{"compound": "BaAs₂P(001) surface", "space_group": "C2/m", "system": "film thickness 9.0 Å", "method": "HSE06", "ionization potential [eV]": 2.53}
{"compound": "cubic SnTe(11-20) surface", "system": "film thickness 8.9 Å", "method": "LDA", "ionization potential [eV]": 4.60}
{"compound": "Sr₂Zn₃O₅(010) surface", "space_group": "Immm", "system": "film thickness 6.3 Å", "method": "HSE06", "ionization potential [eV]": 5.21}
{"compound": "Pb₃SnSe₂Te₂(010) surface", "space_group": "Cm", "system": "film thickness 4.4 Å", "method": "HSE06", "ionization potential [eV]": 4.98}